DFT results

Formula, System, Method, Remark, Result
γ-InSe (R3m) with Cd on 2% of the In sites (3.4×10²⁰ cm⁻³), "bulk layered crystal, periodic array of neutral dopants, site beside 3 Se and 1 In (in its layer's upper half, along z), at the undoped r2SCAN+rVV10 lattice, site symmetry 3m, no spin-orbit coupling", r²SCAN on r²SCAN+rVV10 geometries, "not checked against measurements; another form is close in energy, and other methods may prefer it", "band velocity relative to the undoped band's (corrected for the array's band folding, at the Fermi surface) 0.98; spectral weight kept by the unfolded band (at the Fermi surface) 90 %; share of the band on Cd (at the Fermi surface) 2.4 %; share of the band on the replaced atom before doping (at the Fermi surface) 0.6 %"
InGaZnO4 (R3m) with Zr on 4% of the Zn sites (4.9×10²⁰ cm⁻³), "crystal with Ga and Zn in separate layers, periodic array of neutral dopants, at the undoped r2SCAN lattice, no spin-orbit coupling", r²SCAN, not checked against measurements, "band velocity relative to the undoped band's (corrected for the array's band folding, at the Fermi surface) 1; spectral weight kept by the unfolded band (at the Fermi surface) 98 %; share of the band on Zr (at the Fermi surface) 0.2 %; share of the band on the replaced atom before doping (at the Fermi surface) 0.3 %"
anatase TiO2 (I41/amd) with Sn on 3.12% of the Ti sites (9.1×10²⁰ cm⁻³), "periodic array of neutral dopants, at the undoped r2SCAN lattice, no spin-orbit coupling", r²SCAN, not checked against measurements, "band velocity relative to the undoped band's (corrected for the array's band folding, conduction band, at the level that one electron per dopant would reach) 0.98; spectral weight kept by the unfolded band (conduction band, at the level that one electron per dopant would reach) 90 %; share of the band on Sn (conduction band, at the level that one electron per dopant would reach) 0.0 %; share of the band on the replaced atom before doping (conduction band, at the level that one electron per dopant would reach) 3.0 %"
BAs (F-43m) at 6.25% Mg occupancy of the B site (2.3×10²¹ Mg atoms per cm³), "periodic neutral impurities, r2SCAN lattice of the undoped host, spin-orbit coupling neglected", r²SCAN, "not checked against measurements; the mass is rough, as the band is strongly mixed", "band velocity relative to the undoped band's (corrected for the array's band folding, at the Fermi surface) 0.87"
InP (F-43m) at 6.25% Sb occupancy of the P site (1.2×10²¹ Sb atoms per cm³), "ordered doping with neutral centers, lattice parameters constrained to undoped r2SCAN+rVV10 values, excluding spin-orbit coupling", HSE06 on r²SCAN geometries, not checked against measurements, "band velocity relative to the undoped band's (corrected for the array's band folding, conduction band, at the level that one electron per dopant would reach) 1.01; spectral weight kept by the unfolded band (conduction band, at the level that one electron per dopant would reach) 90 %; share of the band on Sb (conduction band, at the level that one electron per dopant would reach) 1.6 %; share of the band on the replaced atom before doping (conduction band, at the level that one electron per dopant would reach) 2.7 %"
InGaZnO4 (R3m) with W on 4% of the Ga sites (4.9×10²⁰ cm⁻³), "crystal with Ga and Zn in separate layers, periodic array of neutral dopants, at the undoped r2SCAN lattice, site symmetry 3m, no spin-orbit coupling", TASK on r²SCAN geometries, "not checked against measurements; another form is close in energy, and other methods may prefer it", "band velocity relative to the undoped band's (corrected for the array's band folding, at the Fermi surface) 0.99; spectral weight kept by the unfolded band (at the Fermi surface) 99 %; share of the band on W (at the Fermi surface) 0.4 %; share of the band on the replaced atom before doping (at the Fermi surface) 0.8 %"
AlSb (F-43m) at 6.25% C occupancy of the Sb site (1.1×10²¹ C atoms per cm³), "ordered doping with neutral centers, lattice parameters constrained to undoped r2SCAN+rVV10 values, excluding spin-orbit coupling", TASK on r²SCAN geometries, not checked against measurements, "band velocity relative to the undoped band's (corrected for the array's band folding, at the Fermi surface) 0.99; spectral weight kept by the unfolded band (at the Fermi surface) 80 %; share of the band on C (at the Fermi surface) 0.6 %; share of the band on the replaced atom before doping (at the Fermi surface) 5.4 %"
"Al-substituted GaAs (F-43m, 3.12% Al occupancy on the Ga site, 6.9×10²⁰ cm⁻³)", "periodic neutral impurities, r2SCAN lattice of the undoped host, spin-orbit coupling neglected", r²SCAN, not checked against measurements, "band velocity relative to the undoped band's (corrected for the array's band folding, conduction band, at the level that one electron per dopant would reach) 0.99; spectral weight kept by the unfolded band (conduction band, at the level that one electron per dopant would reach) 99 %; share of the band on Al (conduction band, at the level that one electron per dopant would reach) 0.7 %; share of the band on the replaced atom before doping (conduction band, at the level that one electron per dopant would reach) 1.9 %"
"MgZnO2(Pmc21):Ga_Zn 12.5%, 2.6×10²¹ cm⁻³", "atomically ordered alloy, neutral dopants on a regular lattice, r2SCAN cell of the dopant-free crystal, SOC off", TASK on r²SCAN geometries, not checked against measurements, "band velocity relative to the undoped band's (corrected for the array's band folding, at the Fermi surface) 1; spectral weight kept by the unfolded band (at the Fermi surface) 96 %; share of the band on Ga (at the Fermi surface) 9.2 %; share of the band on the replaced atom before doping (at the Fermi surface) 4.3 %"
BP (F-43m) with Ge on 6.25% of the B sites (2.7×10²¹ cm⁻³), "periodic array of neutral dopants, at the undoped r2SCAN lattice, no spin-orbit coupling", HSE06 on r²SCAN geometries, not checked against measurements, "band velocity relative to the undoped band's (corrected for the array's band folding, at the Fermi surface) 1.03; spectral weight kept by the unfolded band (at the Fermi surface) 88 %; share of the band on Ge (at the Fermi surface) 8.5 %; share of the band on the replaced atom before doping (at the Fermi surface) 2.4 %"
cubic ZnS (F-43m) with Al on 6.25% of the Zn sites (1.6×10²¹ cm⁻³), "periodic array of neutral dopants, at the undoped r2SCAN lattice, no spin-orbit coupling", r²SCAN, not checked against measurements, "band velocity relative to the undoped band's (corrected for the array's band folding, at the Fermi surface) 0.98; spectral weight kept by the unfolded band (at the Fermi surface) 96 %; share of the band on Al (at the Fermi surface) 3.9 %; share of the band on the replaced atom before doping (at the Fermi surface) 2.9 %"
AlSb (F-43m) at 6.25% Se occupancy of the Sb site (1.1×10²¹ Se atoms per cm³), "ordered doping with neutral centers, lattice parameters constrained to undoped r2SCAN+rVV10 values, excluding spin-orbit coupling", r²SCAN, "not checked against measurements; the mass is rough, as the band is strongly mixed", "band velocity relative to the undoped band's (corrected for the array's band folding, at the Fermi surface) 0.92"
"P-substituted InAs (F-43m, 3.12% P occupancy on the As site, 5.6×10²⁰ cm⁻³)", "ordered doping with neutral centers, lattice parameters constrained to undoped r2SCAN+rVV10 values, excluding spin-orbit coupling", LAK on r²SCAN geometries, not checked against measurements, "band velocity relative to the undoped band's (corrected for the array's band folding, conduction band, at the level that one electron per dopant would reach) 0.99; spectral weight kept by the unfolded band (conduction band, at the level that one electron per dopant would reach) 100 %; share of the band on P (conduction band, at the level that one electron per dopant would reach) 1.3 %; share of the band on the replaced atom before doping (conduction band, at the level that one electron per dopant would reach) 1.2 %"
Mo-doped Zn2SnO4 (P4122) with 6.25% of the Sn sites substituted (7.7×10²⁰ cm⁻³), "periodic neutral impurities, r2SCAN lattice of the undoped host, spin-orbit coupling neglected", LAK on r²SCAN geometries, not checked against measurements, "band velocity relative to the undoped band's (corrected for the array's band folding, conduction band, at the level that one electron per dopant would reach) 0.98; spectral weight kept by the unfolded band (conduction band, at the level that one electron per dopant would reach) 97 %; share of the band on Mo (conduction band, at the level that one electron per dopant would reach) 0.7 %; share of the band on the replaced atom before doping (conduction band, at the level that one electron per dopant would reach) 1.4 %"
"γ-InSe (R3m) with 3.12 % of the Se atoms substituted by As, i.e. 5.3×10²⁰ As per cm³", "bulk, neutral dopants in a periodic supercell, site with 3 In neighbors below the layer midplane (along z), pristine r2SCAN+rVV10 lattice constants, 3m site symmetry, SOC neglected", TASK on r²SCAN+rVV10 geometries, "not checked against measurements; another form is close in energy, and other methods may prefer it; the mass is rough, as the band is strongly mixed", "band velocity relative to the undoped band's (corrected for the array's band folding, at the Fermi surface) 0.98"
"Si-substituted InSb (F-43m, 3.12% Si occupancy on the Sb site, 4.5×10²⁰ cm⁻³)", "ordered doping with neutral centers, lattice parameters constrained to undoped r2SCAN+rVV10 values, excluding spin-orbit coupling", LAK on r²SCAN geometries, not checked against measurements, "band velocity relative to the undoped band's (corrected for the array's band folding, at the Fermi surface) 0.99; spectral weight kept by the unfolded band (at the Fermi surface) 99 %; share of the band on Si (at the Fermi surface) 1.6 %; share of the band on the replaced atom before doping (at the Fermi surface) 2.4 %"
InGaZnO4 (R3m) with Te on 11.1% of the In sites (1.4×10²¹ cm⁻³), "crystal with Ga and Zn in separate layers, periodic array of neutral dopants, at the undoped r2SCAN lattice, site symmetry m, no spin-orbit coupling", LAK on r²SCAN geometries, "not checked against measurements; another form is close in energy, and other methods may prefer it", "band velocity relative to the undoped band's (corrected for the array's band folding, at the Fermi surface) 0.90; spectral weight kept by the unfolded band (at the Fermi surface) 86 %; share of the band on Te (at the Fermi surface) 4.4 %; share of the band on the replaced atom before doping (at the Fermi surface) 2.9 %"
W-doped MgZnO2 (Pmc2₁) with 3.12% of the Mg sites replaced by W (6.6×10²⁰ cm⁻³), "ordered alloy host, neutral periodic dopants, undoped r2SCAN lattice kept, Wyckoff site symmetry m, no SOC", r²SCAN, "not checked against measurements; another form is close in energy, and other methods may prefer it", "band velocity relative to the undoped band's (corrected for the array's band folding, at the Fermi surface) 0.92; spectral weight kept by the unfolded band (at the Fermi surface) 85 %; share of the band on W (at the Fermi surface) 7.4 %; share of the band on the replaced atom before doping (at the Fermi surface) 0.3 %"
InAs (F-43m) at 6.25% Sb occupancy of the As site (1.1×10²¹ Sb atoms per cm³), "ordered doping with neutral centers, lattice parameters constrained to undoped r2SCAN+rVV10 values, excluding spin-orbit coupling", LAK on r²SCAN geometries, not checked against measurements, "band velocity relative to the undoped band's (corrected for the array's band folding, conduction band, at the level that one electron per dopant would reach) 1; spectral weight kept by the unfolded band (conduction band, at the level that one electron per dopant would reach) 96 %; share of the band on Sb (conduction band, at the level that one electron per dopant would reach) 2.5 %; share of the band on the replaced atom before doping (conduction band, at the level that one electron per dopant would reach) 2.9 %"
"α-Ga2O3 (R-3c) with 1.56 % of the Ga atoms substituted by Al, i.e. 6.5×10²⁰ Al per cm³", "periodic neutral impurities, r2SCAN lattice of the undoped host, spin-orbit coupling neglected", TASK on r²SCAN geometries, not checked against measurements, "band velocity relative to the undoped band's (corrected for the array's band folding, conduction band, at the level that one electron per dopant would reach) 0.99; spectral weight kept by the unfolded band (conduction band, at the level that one electron per dopant would reach) 100 %; share of the band on Al (conduction band, at the level that one electron per dopant would reach) 0.2 %; share of the band on the replaced atom before doping (conduction band, at the level that one electron per dopant would reach) 0.9 %"
SrTiO3 in the cubic Pm-3m structure with 6.25% of the Ti atoms replaced by Ge (1.0×10²¹ cm⁻³), "periodic neutral impurities, r2SCAN lattice of the undoped host, spin-orbit coupling neglected", LAK on r²SCAN geometries, not checked against measurements, "band velocity relative to the undoped band's (corrected for the array's band folding, conduction band, at the level that one electron per dopant would reach) 0.97; spectral weight kept by the unfolded band (conduction band, at the level that one electron per dopant would reach) 77 %; share of the band on Ge (conduction band, at the level that one electron per dopant would reach) 0.1 %; share of the band on the replaced atom before doping (conduction band, at the level that one electron per dopant would reach) 6.1 %"
"In2O3 (cubic, Ia-3) with a substitutional B content of 9.5×10²⁰/cm³ (3.12% of In lattice sites)", "neutral dopants periodically arranged on sites of symmetry 1 with 6-fold oxygen coordination, undoped lattice constants from r2SCAN, SOC omitted", LAK on r²SCAN geometries, "not checked against measurements; another form is close in energy, and other methods may prefer it", "band velocity relative to the undoped band's (corrected for the array's band folding, conduction band, at the level that one electron per dopant would reach) 0.97; spectral weight kept by the unfolded band (conduction band, at the level that one electron per dopant would reach) 92 %; share of the band on B (conduction band, at the level that one electron per dopant would reach) 0.3 %; share of the band on the replaced atom before doping (conduction band, at the level that one electron per dopant would reach) 1.7 %"
"rutile GeO2:F (P42/mnm) with F_O on 2.08% of O sites, 1.5×10²¹ cm⁻³", "periodic neutral impurities, r2SCAN lattice of the undoped host, spin-orbit coupling neglected", TASK on r²SCAN geometries, not checked against measurements, "band velocity relative to the undoped band's (corrected for the array's band folding, at the Fermi surface) 0.99; spectral weight kept by the unfolded band (at the Fermi surface) 97 %; share of the band on F (at the Fermi surface) 1.0 %; share of the band on the replaced atom before doping (at the Fermi surface) 0.9 %"
"germanium-doped α-Ga2O3 (R-3c), 6.25% Ga-site substitution, 2.6×10²¹ cm⁻³", "periodic neutral impurities, r2SCAN lattice of the undoped host, spin-orbit coupling neglected", LAK on r²SCAN geometries, not checked against measurements, "band velocity relative to the undoped band's (corrected for the array's band folding, at the Fermi surface) 1; spectral weight kept by the unfolded band (at the Fermi surface) 86 %; share of the band on Ge (at the Fermi surface) 14 %; share of the band on the replaced atom before doping (at the Fermi surface) 3.3 %"
BN in the cubic F-43m structure with 6.25% of the N atoms replaced by O (5.3×10²¹ cm⁻³), "periodic neutral impurities, r2SCAN lattice of the undoped host, spin-orbit coupling neglected", HSE06 on r²SCAN geometries, "not checked against measurements; the mass is rough, as the band is strongly mixed", "band velocity relative to the undoped band's (corrected for the array's band folding, at the Fermi surface) 1.05"
"2H-MoS2:Te (P63/mmc, [Te] = 7.7×10²⁰ cm⁻³, 2.08% of S sites)", "bulk layered host at its undoped r2SCAN+rVV10 lattice constants, regularly spaced neutral dopants, without spin-orbit effects", HSE06 on r²SCAN+rVV10 geometries, not checked against measurements, "band velocity relative to the undoped band's (corrected for the array's band folding, conduction band, at the level that one electron per dopant would reach) 1.04; spectral weight kept by the unfolded band (conduction band, at the level that one electron per dopant would reach) 86 %; share of the band on Te (conduction band, at the level that one electron per dopant would reach) 1.1 %; share of the band on the replaced atom before doping (conduction band, at the level that one electron per dopant would reach) 0.6 %"
anatase TiO2 (I41/amd) doped with F on 0.781% of the O sites (4.6×10²⁰ cm⁻³), "periodic neutral impurities, r2SCAN lattice of the undoped host, spin-orbit coupling neglected", TASK on r²SCAN geometries, not checked against measurements, "band velocity relative to the undoped band's (corrected for the array's band folding, at the Fermi surface) 0.98; spectral weight kept by the unfolded band (at the Fermi surface) 99 %; share of the band on F (at the Fermi surface) 0.0 %; share of the band on the replaced atom before doping (at the Fermi surface) 0.0 %"
InAlP2 (P-4m2) with Ge on 3.12% of the In sites (3.4×10²⁰ cm⁻³), "ordered alloy, periodic array of neutral dopants, at the undoped r2SCAN lattice, no spin-orbit coupling", LAK on r²SCAN geometries, not checked against measurements, "band velocity relative to the undoped band's (corrected for the array's band folding, conduction band, at the level that one electron per dopant would reach) 0.99; spectral weight kept by the unfolded band (conduction band, at the level that one electron per dopant would reach) 86 %; share of the band on Ge (conduction band, at the level that one electron per dopant would reach) 5.0 %; share of the band on the replaced atom before doping (conduction band, at the level that one electron per dopant would reach) 1.3 %"
AlSb (F-43m) with Mg on 6.25% of the Al sites (1.1×10²¹ cm⁻³), "periodic array of neutral dopants, at the undoped r2SCAN+rVV10 lattice, no spin-orbit coupling", HSE06 on r²SCAN geometries, not checked against measurements, "band velocity relative to the undoped band's (corrected for the array's band folding, at the Fermi surface) 0.96; spectral weight kept by the unfolded band (at the Fermi surface) 84 %; share of the band on Mg (at the Fermi surface) 1.0 %; share of the band on the replaced atom before doping (at the Fermi surface) 0.9 %"
2H-MoSe2 (P63/mmc) with Si on 2.08% of the Se sites (6.7×10²⁰ cm⁻³), "bulk layered crystal, periodic array of neutral dopants, at the undoped r2SCAN+rVV10 lattice, no spin-orbit coupling", r²SCAN on r²SCAN+rVV10 geometries, not checked against measurements, "band velocity relative to the undoped band's (corrected for the array's band folding, valence band, at the level that one hole per dopant would reach) 0.81; spectral weight kept by the unfolded band (valence band, at the level that one hole per dopant would reach) 79 %; share of the band on Si (valence band, at the level that one hole per dopant would reach) 1.0 %; share of the band on the replaced atom before doping (valence band, at the level that one hole per dopant would reach) 0.5 %"
"As-substituted ZnTe (F-43m, 1.56% As occupancy on the Te site, 2.8×10²⁰ cm⁻³)", "ordered doping with neutral centers, lattice parameters constrained to undoped r2SCAN+rVV10 values, excluding spin-orbit coupling", r²SCAN, not checked against measurements, "band velocity relative to the undoped band's (corrected for the array's band folding, at the Fermi surface) 0.96; spectral weight kept by the unfolded band (at the Fermi surface) 92 %; share of the band on As (at the Fermi surface) 3.5 %; share of the band on the replaced atom before doping (at the Fermi surface) 1.3 %"
MgZnO2 (Pmc21) with F on 3.12% of the O sites (1.3×10²¹ cm⁻³), "ordered alloy, periodic array of neutral dopants, site beside 2 Mg and 2 Zn, at the undoped r2SCAN lattice, site symmetry m, no spin-orbit coupling", TASK on r²SCAN geometries, "not checked against measurements; another form is close in energy, and other methods may prefer it", "band velocity relative to the undoped band's (corrected for the array's band folding, at the Fermi surface) 0.98; spectral weight kept by the unfolded band (at the Fermi surface) 97 %; share of the band on F (at the Fermi surface) 1.4 %; share of the band on the replaced atom before doping (at the Fermi surface) 2.1 %"